DFT results

| Crystal | Space group | Case | Theory | Remark | Result |
|---|---|---|---|---|---|
| the reaction Ta(NH)I3* → Ta(HI)NI2* on N-terminated ε-TaN(10-11) | - | - | harmonic transition-state theory on RPBE//rev-vdW-DF2 | a pose with a barely broken bond is lower; the path's real top is probably higher; only an estimate, as no saddle converged | log₁₀ of the forward rate constant kf (s⁻¹) at 200 °C 4.6; log₁₀ of the forward rate constant kf (s⁻¹) at 300 °C 6.2; log₁₀ of the forward rate constant kf (s⁻¹) at 400 °C 7.3 |
| InGaZnO4 | P2/m | Ir on Ga's site, Ga and Zn ordered in rows, charge 0, spin 1, about Cs symmetry, nucleus: Ir with 5 O at 2.02 to 2.10 Å, part of the defect and with the most spin | DD-PBE0 on HSE06 geometries | transition-metal guests' couplings missed their lab check; much of the isotropic part may be the PAW potential's error; the PAW potential made test molecules' isotropic parts too large; the orbital term is left out, and may be large; the isotropic part lacks core polarization | ¹⁹³Ir isotropic hyperfine coupling constant A_iso -65.2 MHz |
| the reaction H2* → 2 H* on Si-terminated tetragonal WSi2(112) precovered with 9.6 H per nm² | - | 1.24 nm² cell | rev-vdW-DF2 | - | H···H distance in the TS, breaking bond 0.97 angstrom; abs(ν_imag) at the TS, rigid slab 733 cm⁻¹; net QTAIM charge on the adsorbate in the transition state -0.40 e; zero-point vibrational energy correction to the forward reaction barrier 0.01 eV |
| Ga7AlAs8 | F-43m | F on As's site, an ordered alloy, on the 16e site with 1 Al + 3 Ga neighbours at a mean 2.45 Å, in the growth that favours it most, with chemical potentials relative to the elements of -5.05 eV for F and -0.9 eV for As | r²SCAN with HSE06 band edges | not checked against measurements | formation energy at the VBM for charge state +2 1.75 eV; formation energy at the VBM for charge state +1 2.50 eV; formation energy at the VBM for charge state 0 2.88 eV; defect formation energy with EF halfway between the VBM and CBM 2.88 eV |
| layered Ruddlesden-Popper perovskite Sr₃Ti₂O₇ | - | (001) epilayer, biaxial strain -1%, SG I4/mmm, ideal R-P axes, a ≤ b | r²SCAN+rVV10 | this method missed its lab check; r2SCAN+rVV10 missed a lab check of how strain shifts anatase's soft mode | relative weight of the soft mode in the phonon part of the permittivity (E ∥ a) 0.68; soft-mode fraction of the ionic dielectric constant along b 0.68 |
| p(2×1)-O/Mo(110) (0.5 ML, threefold hollow) | - | O atom (in C4H10O3P; bonded to H and P; donating an H bond to O) of reacted BuPO3H2 (split into C4H10O3P (on Mo) and H (on O)), surface coverage 0.55 nm⁻² | PBEsol ΔSCF on r²SCAN+rVV10 geometries | not checked against measurements; other products may be lower | core-level O 1s binding-energy shift (relative to O bonded to H and P in gaseous BuPO3H2, after adding the adsorbate-free surface's work function) -0.95 eV |
| a-GeO₂ | - | reaction Ge-O + NH3 → Ge-NH2 + H-O of one molecule with one Ge-O bond, one typical bond, r = 1.76 Å, attacked Ge (O at 1.76, 1.76, 1.76 and 1.77 Å), leaving O (2 Ge, 126° to the bond) | transition-state theory on r²SCAN+rVV10 | not checked against measurements; a learned potential made the glass; other bonds change too; the highest of 2 saddles; includes a lasting rearrangement of the glass; a higher saddle may lie on the way; no tunnelling or back reaction | log10(r/s⁻¹) for the per-bond rate r at 400 °C and an equilibrium gas pressure of 1 bar -1.7; log10(r/s⁻¹) for the per-bond rate r at 900 °C and an equilibrium gas pressure of 1 bar 1.1 |
| the reaction Ti(CH3CH(CH3)O)4* → Ti(CH3CH(CH3)O)3(CH3C(CH3)O)* + H* on Si-terminated C54-TiSi2(111) precovered with 17.6 Ti per nm² | - | 1.82 nm² cell | r²SCAN+rVV10//rev-vdW-DF2 | the same calculation in rev-vdW-DF2 missed its lab check on clean surfaces' barriers; the surface itself rearranges; may include the slab's own magnetism; only an estimate, as no saddle converged | transition-state energy referenced to the vapor-phase reactant -5.14 eV; TS energy shift, covered minus clean surface, gas-referenced -4.26 eV |